DFT results

formula & case & method & remark & E − E_wz [meV per formula unit] \\
\hline
B1-phase GaN with Mg occupying 4.17% and Ge occupying 4.17% of cation sites & σ = 0, single SQS configuration, Ga44Mg2Ge2N48 & HSE06 on r²SCAN+rVV10 geometries & the same calculation in r2SCAN+rVV10 missed its lab check & 898.9 \\
planar-constrained hexagonal h-Zn0.67Mg0.33O doped with Si on 4.17% of cation sites and charge-balanced by 4.17% cation vacancies & σ = 0, single SQS configuration, Zn28Mg16Si2O48 & HSE06 on r²SCAN+rVV10 geometries & not checked against measurements & 50.5 \\
sphalerite-structure GaN:(Be,Hf) with 8.33 at.% Be and 8.33 at.% Hf relative to all cations & σ = 0, single SQS configuration, Ga40Be4Hf4N48 & r²SCAN & not checked against measurements & 7.4 \\
B1-phase AlN with Mg occupying 12.5% and Ge occupying 12.5% of cation sites & σ = 0, single SQS configuration, Al36Mg6Ge6N48 & PBEsol & the same calculation in r2SCAN+rVV10 missed its lab check & 233.6 \\
Hf-doped zinc-blende ZnO (2.08% of cation sites) with 2.08% compensating cation vacancies & σ = 0, single SQS configuration, Zn46HfO48 & PBEsol & not checked against measurements & 21.4 \\
B1-phase AlN with Sr occupying 8.33% and Ge occupying 8.33% of cation sites & σ = 0, single SQS configuration, Al40Sr4Ge4N48 & r²SCAN+rVV10 & this method missed its lab check & 461.5 \\
zinc blende AlN with In on 16.7% of the cation sites and Y on 16.7% of the cation sites & stress-free, one quasi-random Al32In8Y8N48 cell & r²SCAN+rVV10 & not checked against measurements & 48.6 \\
(Ca, Ge) co-doped layered hexagonal GaN with 12.5% Ca and 12.5% Ge on the cation sites, layers held flat & σ = 0, single SQS configuration, Ga36Ca6Ge6N48 & LDA & not checked against measurements & 380.2 \\
layered hexagonal (held flat) Zn0.67Mg0.33O with Na on 8.33% of the cation sites and compensating vacancies on 4.17% of the O sites & stress-free, one quasi-random Zn28Mg16Na4O46 cell & r²SCAN & not checked against measurements & 45.2 \\
ZnO:Mn (33.3 cat%), layered hexagonal structure with the layers fixed flat & σ = 0, single SQS configuration, Zn32Mn16O48 & PBEsol & not checked against measurements; an electronic state is unsure; a structure has almost no gap, so the k-mesh may be too coarse; sensitive to the k-mesh or electronic state & 91.2 \\
Al0.75Sc0.25N in the zinc blende structure with compensating vacancy concentrations of 2.08% on the cation sublattice and 2.08% on the nitrogen sublattice & σ = 0, single SQS configuration, Al35Sc12N47 & LDA & not checked against measurements & 122.2 \\
NaCl-type ZnO with La on 4.17% of cation sites, compensated by 2.08% cation-site vacancies & σ = 0, single SQS configuration, Zn45La2O48 & PBEsol & the same calculation in r2SCAN+rVV10 missed its lab check & 204.5 \\
rock salt GaN with Be on 16.7% of the cation sites and Ge on 16.7% of the cation sites & stress-free, one quasi-random Ga32Be8Ge8N48 cell & PBEsol & the same calculation in r2SCAN+rVV10 missed its lab check & 820.2 \\
rock salt Zn0.67Mg0.33O with Ce on 4.17% of the cation sites and compensating vacancies on 4.17% of the cation sites & stress-free, one quasi-random Zn28Mg16Ce2O48 cell & r²SCAN & the same calculation in r2SCAN+rVV10 missed its lab check & 25.3 \\
(Ca, Ti) co-doped layered hexagonal Al0.67Sc0.33N with 8.33% Ca and 8.33% Ti on the cation sites, layers held flat & σ = 0, single SQS configuration, Al24Sc16Ti4Ca4N48 & HSE06 on r²SCAN+rVV10 geometries & not checked against measurements & 55.4 \\
sphalerite-structure GaN:(Mg,Sn) with 12.5 at.% Mg and 12.5 at.% Sn relative to all cations & σ = 0, single SQS configuration, Ga36Mg6Sn6N48 & LDA & not checked against measurements & -4.6 \\
NaCl-type Zn0.67Mg0.33O with Ce on 2.08% of cation sites, compensated by 2.08% cation-site vacancies & σ = 0, single SQS configuration, Zn30Mg16CeO48 & r²SCAN+rVV10 & this method missed its lab check & -4.0 \\
sphalerite-structure AlN:(Mg,W) with 37.5 at.% Mg and 12.5 at.% W relative to all cations & σ = 0, single SQS configuration, Al24Mg18W6N48 & PBEsol & not checked against measurements & 3.0 \\
sphalerite-structure ZnO:(Na,Y) with 8.33 at.% Na and 8.33 at.% Y relative to all cations & σ = 0, single SQS configuration, Zn40Na4Y4O48 & PBEsol & not checked against measurements & 16.0 \\